With ωB97M-V//ωB97X-D3(BJ), we obtain for the gas-phase dissociation V(O)Me⁺ → VMe⁺ + O (remark: not checked against measurements; unsure, as CCSD(T) disagrees; a structure keeps a stray imaginary mode) an energy of dissociation at 0 K of 5.11 eV.

With ωB97M-V//ωB97X-D3(BJ), we obtain for the gas-phase dissociation InMe2(OH)⁺ → InMe(OH)⁺ + CH3 (remark: not checked against measurements) an energy of dissociation at 0 K of 0.65 eV.

Calculations on the InH(NiPr2)⁺ + H dissociation pathway of isolated InH2(NiPr2)⁺ with ωB97M-V//ωB97X-D3(BJ) (remark: not checked against measurements) yield an energy of dissociation at 0 K of 1.91 eV.

With ωB97M-V//ωB97X-D3(BJ), we obtain for the gas-phase dissociation Ir(EtCp)(CO)2⁺ → Ir(EtCp)(CO) + CO⁺ (remark: not checked against measurements; a ground state's spin is unsure) an energy of dissociation at 0 K of 9.87 eV.

With ωB97M-V//ωB97X-D3(BJ), we obtain for the gas-phase dissociation GaH(OMe)⁻ → GaH + OCH3⁻ (remark: not checked against measurements) an energy of dissociation at 0 K of 2.29 eV.

Calculations on the gas-phase dissociation SrF⁺ → Sr⁺ + F with ωB97M-V//ωB97X-D3(BJ) (remark: not checked against measurements) yield an energy of dissociation at 0 K of 5.86 eV.

With ωB97M-V//ωB97X-D3(BJ), we obtain for the gas-phase dissociation Ge(CH2tBu)Cl3⁺ → Ge(CH2tBu)Cl2 + Cl⁺ (remark: not checked against measurements; the ion is at best metastable) an energy of dissociation at 0 K of 7.09 eV.

With ωB97M-V//ωB97X-D3(BJ), we obtain for the gas-phase dissociation La(OMe)⁺ → La + OCH3⁺ (rearranged) (remark: not checked against measurements; an atom's spin-orbit lowering may be too small) an energy of dissociation at 0 K of 6.80 eV.